Computed values

Formula, Symmetry, Functional, Volume [Å³ per atom]
C₁₈H₁₀S₄, "P-1, #2", PET-OMAD-S+D3(BJ) (machine-learned potential), 11.3
RbAlSbH, "P6₃mc, #186", DFT-PBEsol, 27.0